Relaxed structures from a DFT study of amorphous Ru60Si15O25; melt-quenched

They can include metastable forms, forms that only their symmetry keeps from distorting, and reference structures, such as a clean host or a free molecule. Many lattices were held, and may come from another functional. Learned potentials proposed many of the starting structures, and made any amorphous part.

A cell of the glass (35 O, 84 Ru and 21 Si atoms), relaxed in PBEsol with its volume free:
140
Lattice="12.2838 0 0 0 12.2838 0 0 0 12.2838" pbc="T T T"
Ru 8.393 9.577 0.04
Ru 1.42 7.316 0.056
Ru 1.418 4.718 0.221
O 9.183 7.516 0.299
O 8.279 1.37 0.413
O 5.086 6.802 0.755
O 11.811 7.42 0.783
Ru 6.088 11.078 0.817
O 7.406 5.716 1.109
Ru 3.113 8.901 1.177
Ru 2.486 1.797 1.252
Ru 3.204 6.194 1.262
Ru 10.526 10.886 1.265
Ru 3.31 11.583 1.345
Ru 0.815 11.667 1.259
Si 10.425 3.573 1.389
Ru 0.395 9.173 1.429
O 10.986 5.108 1.52
O 6.324 2.706 1.708
Ru 4.431 3.563 1.676
Si 7.87 2.202 1.788
Ru 5.034 1.073 1.912
O 8.881 3.464 1.894
Si 6.099 6.234 1.925
Ru 11.414 0.851 2.217
Si 8.269 10.361 2.197
O 11.433 2.739 2.342
Ru 2.297 4.24 2.57
O 10.994 9.388 2.658
Ru 5.85 9.535 2.661
O 5.33 5.114 2.836
O 6.517 7.589 2.766
Si 11.06 5.79 3.013
O 10.133 7.107 3.037
Ru 1.805 7.591 3.015
O 7.979 1.251 3.118
Ru 1.946 10.182 3.165
Ru 6.664 11.892 3.313
Ru 1.406 0.54 3.492
Ru 11.706 11.078 3.536
Ru 3.443 2.069 3.639
O 0.322 5.975 3.566
Ru 9.336 12.086 3.577
Ru 3.897 8.715 3.749
Ru 4.036 11.662 3.668
Si 10.104 8.526 3.883
O 10.277 4.775 4.024
Ru 3.784 6.12 3.976
O 7.755 6.118 4.087
Si 7.087 7.614 4.403
Ru 8.202 9.715 4.5
Si 1.632 5.368 4.616
Si 8.861 5.153 4.739
Ru 11.428 0.952 4.871
O 8.133 3.716 4.876
Ru 1.298 2.87 4.976
O 11.366 8.245 4.972
Si 0.6 8.971 5.029
Ru 5.347 0.812 5.231
O 5.576 2.872 5.224
Ru 5.663 10.372 5.21
Ru 3.014 10.167 5.585
Ru 0.754 11.333 5.648
Ru 2.804 0.747 5.67
Ru 2.416 7.572 5.728
Ru 7.673 11.852 5.676
Ru 5.108 7.842 5.772
Ru 10.26 11.158 5.776
Si 6.986 3.305 5.933
Ru 3.568 3.505 5.901
O 9.266 6.053 6.064
Ru 11.657 2.762 6.517
Ru 3.989 5.866 6.667
Ru 9.54 1.131 6.803
O 6.631 4.633 6.827
O 7.722 2.2 6.895
Ru 1.459 4.88 6.929
O 11.878 5.886 6.89
O 10.197 3.857 7.066
Si 10.333 5.463 7.128
Ru 8.813 9.048 7.22
Ru 4.368 11.543 7.192
Ru 11.964 0.487 7.393
Ru 0.03 7.788 7.367
Ru 1.602 2.431 7.514
Ru 1.427 9.778 7.486
Ru 6.525 0.659 7.601
Ru 4.29 1.766 7.654
Ru 6.533 10.209 7.698
Si 8.774 11.367 7.736
Ru 3.809 8.901 7.752
Si 2.112 0.109 7.942
Ru 11.1 10.046 7.907
Si 6.803 4.831 8.429
Ru 2.321 6.807 8.481
Ru 3.609 4.437 8.622
O 9.766 6.058 8.581
O 6.79 6.427 8.735
Ru 4.816 6.872 8.921
O 8.162 4.139 8.959
Ru 10.278 8.026 9.188
Ru 10.352 0.184 9.306
O 5.592 4.122 9.276
Ru 7.389 8.297 9.339
Ru 2.918 10.734 9.373
Ru 7.819 0.637 9.561
Si 5.18 9.293 9.606
Ru 0.378 11.262 9.56
Ru 5.054 12.176 9.58
Ru 0.354 1.581 9.651
Ru 3.048 1.907 9.745
Ru 1.416 4.011 9.683
Ru 0.654 8.628 9.682
Ru 8.996 10.136 9.68
Si 9.345 4.932 9.756
O 10.668 4.033 9.878
O 9.335 1.858 9.961
Ru 5.548 2.294 10.051
Ru 0.471 6.161 10.219
Si 10.735 2.54 10.627
Ru 3.175 8.319 10.563
O 10.841 6.639 10.743
Ru 6.735 10.605 10.727
Ru 2.943 5.85 10.803
Ru 10.97 10.014 11.108
O 8.641 5.317 11.154
O 6.901 7.323 11.243
Ru 1.936 0.155 11.315
Ru 1.482 9.994 11.608
Ru 4.096 10.58 11.577
Ru 11.59 0.168 11.712
Ru 6.691 0.753 11.71
Si 1.18 2.479 11.677
Ru 3.485 3.481 11.71
Ru 9.108 11.89 11.669
Ru 4.279 1.014 11.801
Si 10.696 7.854 11.897
Si 7.999 6.463 12.081
O 10.486 3.077 12.151
Ru 5.625 8.68 12.242
